First-principles data

Crystal & Space group & System & Method & Result \\
\hline
TaVN & P-3m1 & on the lattice of TaNbN & DFT-r2SCAN & density of states within about 0.2 eV of the Fermi level 0.628 states/eV per atom; Drude plasma energy (mean over directions) 4.469 eV; Drude plasma energy (in the basal plane) 4.439 eV; Drude plasma energy (along c) 4.528 eV; resistivity times mean free path, ρλ (mean over directions) 11.55 10⁻¹⁶ Ω m²; resistivity times mean free path, ρλ (in the basal plane) 11.18 10⁻¹⁶ Ω m² \\
ZrTiZn & I4mm & on the lattice of ZrTiAg & MS-B86bl & density of states within about 0.2 eV of the Fermi level 1.137 states/eV per atom; mean Fermi velocity 2.551 10⁵ m/s \\
ScTiCu$_{4}$In$_{2}$ & P4/mmm & - & HSEsol & density of states within about 0.2 eV of the Fermi level 0.231 states/eV per atom \\
PtNiCuAl$_{3}$ & P4mm & - & vdW-DF2 & density of states within about 0.2 eV of the Fermi level 0.322 states/eV per atom \\
Ga2AlBSb4 & P3m1 & +1% biaxial strain in the (0001) plane & rev-vdW-DF2 & density of states within about 0.2 eV of the Fermi level 0.053 states/eV per atom; energy relative to the unstrained cell 2.140 meV/atom; mean in-plane stress, positive in tension 1.183 GPa \\
Mg$_{2}$LaZn$_{2}$ & I4/mmm & -3% biaxial strain in the (110) plane & HISS+SOC & density of states within about 0.2 eV of the Fermi level 0.629 states/eV per atom; mean in-plane stress, positive in tension -3.664 GPa \\
RhNiCuAl3 & Amm2 & - & DFT-PBEsol & density of states within about 0.2 eV of the Fermi level 0.362 states/eV per atom; shear modulus (Hill average) 57.30 GPa; Young's modulus (Hill average) 152.6 GPa; Drude plasma energy (mean over directions) 5.604 eV; resistivity times mean free path, ρλ (mean over directions) 10.93 10⁻¹⁶ Ω m²; Poisson's ratio (Hill average) 0.332 \\
V$_{3}$Mo$_{5}$ & Im-3m & - & DFT-HSE06 & density of states within about 0.2 eV of the Fermi level 0.426 states/eV per atom \\
WC-type zirconium monotelluride & - & +2.4% biaxial strain in the (10-10) plane & mBEEF & density of states within about 0.2 eV of the Fermi level 0.124 states/eV per atom; energy relative to the unstrained cell 13.80 meV/atom; mean in-plane stress, positive in tension 4.016 GPa \\
Y$_{2}$Al$_{2}$Se & R-3m & on the lattice of Y2Ga2Se & DFT-PBEsol & density of states within about 0.2 eV of the Fermi level 0.285 states/eV per atom; Drude plasma energy (mean over directions) 2.879 eV; Drude plasma energy (in the basal plane) 2.768 eV; Drude plasma energy (along c) 3.089 eV; resistivity times mean free path, ρλ (mean over directions) 33.28 10⁻¹⁶ Ω m²; resistivity times mean free path, ρλ (in the basal plane) 35.02 10⁻¹⁶ Ω m² \\
Ca$_{2}$AuB & R3m & on the lattice of Ca2IrB & HISS+SOC & density of states within about 0.2 eV of the Fermi level 0.516 states/eV per atom \\
ZrCoGe$_{2}$Si$_{2}$ & R3m & on the lattice of TiCoGe2Si2 & AM05 & density of states within about 0.2 eV of the Fermi level 0.265 states/eV per atom \\